Pt on Mo's site in MoP (P-6m2) (rich limits set by the pure elements or spontaneous vacancies, ignoring other compounds) was studied in DFT (r2SCAN) (remark: not checked against measurements), where its heat of solution of bulk platinum at the Mo-rich limit equals 2.14 eV and its heat of solution of bulk platinum at the P-rich limit equals 0.72 eV. The C_O defect in ordered Mg₀.₅Zn₀.₅O (Pmc2₁) (an ordered alloy, on the 2a site with 2 Mg + 2 Zn neighbours at a mean 1.98 Å) was studied in G₀W₀@r2SCAN + r2SCAN relaxation energies (remark: an unsure finite-size correction; a charge may not be stable; the host's gap may be too narrow; the carriers probably lie mostly on the host's atoms; not converged with the cell's size; not checked against measurements), where its (+3/+4) thermodynamic transition level above the valence band edge equals 2.06 eV and its (+2/+3) thermodynamic transition level above the valence band edge equals 2.09 eV. A C atom (in a molecule with no bond to the surface; bonded to 3 H and C; one of 9 alike) of intact adsorbed Ta(NtBu)(NEt2)3 on (0001)-oriented β-Si₃N₄ with surface concentrations of 6.0 × 10¹⁴ NH₂/cm² and 6.0 × 10¹⁴ NH/cm² (coverage 0.67 per nm²) was studied in HSE06 ΔSCF on r2SCAN+rVV10 geometries (remark: not checked against measurements), where its core-level C 1s binding-energy shift (relative to C bonded to 3 H and C in gaseous Ta(NtBu)(NEt2)3, a mean over 9 such atoms) equals -0.79 eV. a 4-atom Sb cluster on bare Si(100), with buckled dimers (p(2×2)) (lowest form found, unreacted with the surface) was studied in HSE06+D3(BJ)//r2SCAN+rVV10 (remark: the same calculation in r2SCAN+rVV10 missed its lab check), where its per-atom atomisation energy of the adsorbed cluster into gas-phase atoms, leaving the clean slab equals 3.67 eV and its ΔE of fission into supported clusters of size 2 and 2 equals -0.62 eV. Within PBEsol at r2SCAN's lattice, the Al_C-N_C associate in cubic diamond (carbon) (charge -1, Cs symmetry) is found to have a ⟨d(N–C)⟩ over 2 C neighbors of the defect N of 1.412 angstrom. The etch reaction LiF(s) + N2H4(g) → LiF(N2H4)(g) of bulk LiF (Fm-3m) was studied in HSE06-D3(BJ)//r2SCAN+rVV10 (remark: only r2SCAN+rVV10 has a lab check's verdict), where its ΔE_overall per atom removed equals 2.09 eV. The Mg_Al-Zn_Al associate in AlN (aluminum nitride) (charge +1, spin 3/2, about C1 symmetry, nucleus: Al with 4 N at 1.87 to 1.91 Å, 1.91 Å from the atom with the most spin, mean of 2 alike) was studied in PBEsol on HSE06 geometries (remark: the ground state is unsure), where its quadrupole coupling constant CQ(²⁷Al) equals 4.25 MHz and its Voronoi spin population of the atom equals 0.000 electrons. 2H-WSe₂:Br (P63/mmc, [Br] = 5.0×10²⁰ cm⁻³, 1.56% of Se sites) (bulk layered crystal, periodic array of neutral dopants, at the undoped r2SCAN+rVV10 lattice, no spin-orbit coupling) was studied in r2SCAN on r2SCAN+rVV10 geometries (remark: not checked against measurements; the mass is rough, as the band is strongly mixed), where its folding-corrected band slope dE/dk at the Fermi surface relative to the undoped band's equals 0.92. a free-standing (1̄11) slab of monoclinic (P21/c) Hf₀.₅Zr₀.₅O₂ with 6 cation layers (Hf and Zr in alternate planes, bare, doped with 2 Ga for Hf and 1 O vacancy per 44 Å² cell, dopants in the second cation layer) was studied in LDA on r2SCAN+rVV10 geometries (remark: not checked against measurements; includes a move of the O vacancy to the surface), where its dopant solution energy per Ga atom, β-Ga₂O₃ consumed and monoclinic HfO₂ released equals 0.942 eV per Ga and its change in vacuum-level discontinuity on dopant incorporation (surface near the dopants minus remote surface) equals -0.05 eV. adsorbed O atom on C₆H₆-precovered Mo(321), C₆H₆ precoverage 1.2 × 10¹⁴ cm⁻² (1.67 nm² cell) was studied in optB88-vdW//rev-vdW-DF2 (remark: the same calculation in rev-vdW-DF2 missed its lab check on clean surfaces; the clean surface's cell may differ in width), where its change in adsorption energy relative to the clean surface (positive = weaker binding) equals -0.19 eV. Within r2SCAN ΔSCF on HSE06 geometries, a Si atom (bonded to 4 O at 1.60 to 1.63 Å; 4.6 Å into the amorphous SiO2 from the interface) in a stack of SiO2 on diamond(111) (remark: atoms' shifts narrowly missed their lab check; one small model of the interface; the frozen core made Si's shifts 12% too large in test molecules) is found to have a Si 2p binding energy shift relative to the average inside the amorphous SiO₂ of 0.15 eV. Au on Si's site in 3C-SiC (F-43m) (3C polytype, charge +1, spin 1, about C1 symmetry, nucleus: C with 4 Si at 1.88 to 1.89 Å, 5.48 Å from the atom with the most spin, mean of 2 alike) was studied in DD-PBE0 on HSE06 geometries (remark: the ground state is unsure), where its A_iso(¹³C) equals 7.06 MHz, its axial component b of the carbon-13 hyperfine tensor (A∥ = a + 2b) equals 2.16 MHz and its Voronoi spin population of the atom equals 0.039 electrons.